Calculated properties

According to DFT (r2SCAN), Nb$_3$Ta$_4$ [No. 166] has a formation energy of 0.0 eV atom⁻¹. According to r²SCAN+U, Ca$_6$MoO$_8$ [No. 225] has a formation energy of -3.1 eV atom⁻¹. In experiments on Mg3N2 (Ia-3), the formation enthalpy is -461.2 kJ/mol (298 K). At the r²SCAN+rVV10 level, anti-bixbyite trimagnesium dinitride shows a formation energy of -1.0 eV atom⁻¹. According to DFT (r2SCAN), Ni$_4$Ta$_3$ [No. 139] has a formation energy of -0.3 eV atom⁻¹. At the r²SCAN+rVV10 level, BaNi$_2$Sn$_2$ [No. 129] shows a formation energy of -0.4 eV atom⁻¹. According to DFT (r2SCAN), Ni$_4$Pt [No. 74] has a formation energy of 0.0 eV atom⁻¹. At the DFT (r2SCAN) level, Tb3Pt2Si3 [Cmcm] shows a formation energy of -1.2 eV atom⁻¹. At the DFT (r2SCAN) level, Y4GeS3 [R-3m] shows a formation energy of -2.0 eV atom⁻¹. According to DFT (r2SCAN), Co$_2$GaY$_2$ [No. 71] has a formation energy of -0.3 eV atom⁻¹. According to DFT (r2SCAN), Co$_2$Er$_2$U [No. 15] has a formation energy of -0.2 eV atom⁻¹. At the r²SCAN+rVV10 level, orthorhombic lutetium orthoaluminate shows a formation energy of -3.7 eV atom⁻¹. According to r²SCAN+rVV10, Ca$_3$PbS$_4$ [No. 221] has a formation energy of -2.0 eV atom⁻¹. At the DFT (r2SCAN) level, CNZr$_4$ [No. 109] shows a formation energy of -1.0 eV atom⁻¹. According to r²SCAN+rVV10, Hg2CdTe2Se [Cmc21] has a formation energy of -0.3 eV atom⁻¹. At the r²SCAN+rVV10 level, ordered Mg$_{0.5}$Cd$_{0.5}$Te [No. 31] shows a formation energy of -0.8 eV atom⁻¹. At the DFT (r2SCAN) level, AuBiK$_2$ [No. 63] shows a formation energy of -0.5 eV atom⁻¹. According to r²SCAN+U, B$_{16}$Co$_7$GeO$_{32}$ [No. 5] has a formation energy of -2.2 eV atom⁻¹. At the r²SCAN+rVV10 level, AgIn3Sb2Te2 [P-4m2] shows a formation energy of -0.3 eV atom⁻¹. According to DFT (r2SCAN), O$_{11}$Ra$_4$Sn$_4$ [No. 38] has a formation energy of -2.3 eV atom⁻¹. At the r²SCAN+rVV10 level, Cu2GeTeS2 [Imm2] shows a formation energy of -0.3 eV atom⁻¹. At the DFT (r2SCAN) level, Co13Ni16 [I-43m] shows a formation energy of 0.1 eV atom⁻¹. At the DFT (r2SCAN) level, BeMgP$_4$Si$_2$ [No. 82] shows a formation energy of -0.4 eV atom⁻¹. According to r²SCAN+rVV10, K2PbTe2 [P21/c] has a formation energy of -0.9 eV atom⁻¹. According to DFT (r2SCAN), stannite Ag$_2$CdGeSe$_4$ [No. 121] has a formation energy of -0.4 eV atom⁻¹. At the DFT (r2SCAN) level, Mn$_2$RuV$_3$ [No. 164] shows a formation energy of -0.3 eV atom⁻¹. According to DFT (r2SCAN), Y16Zr15TiO56 [R-3m] has a formation energy of -3.8 eV atom⁻¹. In the lab, CsSCN (Pnma) shows a formation enthalpy of -50 kcal/mol (298 K, thiocyanate). According to DFT (r2SCAN), CsSCN [Pnma] has a formation energy of -0.6 eV atom⁻¹. In the lab, ZnSO4 (orthorhombic, Pnma) shows a formation enthalpy of -982.8 kJ/mol (298 K). At the r²SCAN+rVV10 level, zinc(II) sulfate [No. 216] shows a formation energy of -1.5 eV atom⁻¹. At the DFT (r2SCAN) level, Hf$_2$NTi [No. 194] shows a formation energy of -0.9 eV atom⁻¹. According to DFT (r2SCAN), C$_5$Hf$_{16}$N$_3$ [No. 166] has a formation energy of -1.0 eV atom⁻¹. At the r²SCAN+rVV10 level, amminetrihydridoboron [No. 36] shows a formation energy of -0.3 eV atom⁻¹. According to DFT (r2SCAN), BaGe$_2$Mn$_2$ [No. 139] has a formation energy of -0.5 eV atom⁻¹.